Calculated properties

| crystal | system | method | remark | result |
|---|---|---|---|---|
| vacant O site in amorphous InGaZnO4 (270 K/ps quench) | mean across sites | DFT-r2SCAN | a learned potential made the glass; probably too shallow; leaves out levels buried in the valence band, so may be too shallow; some of its traps are shallow in r2SCAN, and may ionise in a larger cell | filled Kohn-Sham defect level relative to the conduction band minimum (charge 0) -0.79 eV |
| H_O (one H on an O site) in amorphous In-Ga-Zn oxide with In:Ga:Zn = 10:1:1 | average of 3 sites, each surrounded by 2 In + 1 Ga | DFT-HSE06 | a learned potential made the glass; not checked against measurements; leaves out levels buried in the valence band; some of its traps are shallow in r2SCAN, and may ionise in a larger cell | filled Kohn-Sham defect level relative to the conduction band minimum (charge -1) -0.61 eV |
| H_O (one H on an O site) in amorphous In-Ga-Zn oxide with In:Ga:Zn = 1:4:1 | mean over 3 sites with 1 In + 1 Ga + 1 Zn around the site | DFT-HSE06 | a learned potential made the glass; not checked against measurements; leaves out levels buried in the valence band; some of its traps are shallow in r2SCAN, and may ionise in a larger cell | filled Kohn-Sham defect level relative to the conduction band minimum (charge -1) -0.86 eV |